1. Hf3Ta2NbC6 in P-3m1, Sc on the Hf site (site 2 of 2), 1 in 9: HSE06 (remark: doubtful) substitution energy 0.24 eV
2. YOs2Si2 in I4/mmm, (100) surface, 6.2 Å film: r²SCAN+SOC density of states within about 0.2 eV of the Fermi level 0.731 states/eV per atom
3. Sr9CaSi6 in C2/m, Sc substituting for Sr (4-fold site), 1 in 18: GAM density of states within about 0.4 eV of the Fermi level 0.625 states/eV per atom
4. Y2RhZn6 in P-3m1: r²SCAN lattice constant a 5.617 Å, lattice constant c 5.725 Å, density 7.145 g/cm³, mean distance to the nearest neighbour 2.660 Å, shortest distance between two atoms 2.563 Å
5. Ba2SrMg in P4/mmm, Ca substituting for Mg, 1 in 8: r²SCAN+SOC (remark: doubtful: it includes the strain energy of another functional's geometry) substitution energy 0.32 eV
6. 1T'-tantalum ditelluride, As on the Te site (site 2 of 3), 1 in 18: r²SCAN+D3(BJ) (remark: doubtful: the cells may differ in a second way, such as a distortion that only some of them made, so their differences needn't come from the stated change) density of states within about 0.4 eV of the Fermi level 0.371 states/eV per atom
7. LiBa2CuP2 in P-6m2, Cd on the Li site, 1 in 4: PBE0 calculated widest gap near the Fermi level 0.698 eV
8. ordered CdS0.75Te0.25 in Cm: HSE06 lattice constant a 7.407 Å, lattice constant b 4.276 Å, lattice constant c 14.25 Å, density 5.033 g/cm³, mean distance to the nearest neighbour 2.579 Å, mean distance from Te to its 4 nearest neighbours 2.775 Å
9. LuAlNb2O8 in P1, Hf on the Nb site (6-fold site), 1 in 6: PET-OMat-S+D3(BJ) (machine-learned potential) substitution energy -1.13 eV
10. ordered MoS1.5Se0.5 in Pmc2_1, freestanding sheet, 4 layers: LDA (remark: doubtful) electron affinity 5.58 eV
11. Mg3Zr2 in R-3m: HSE06 elastic constant C33 124.1 GPa, elastic constant C44 18.85 GPa, Poisson's ratio (Hill average) 0.302
12. MoMnFeAl in F-43m, (110) surface, 4.1 Å film: GGA-PBEsol density of states within about 0.2 eV of the Fermi level 1.151 states/eV per atom, spin polarisation near the Fermi level -17.69 %, largest spin moment on one atom 2.274 μB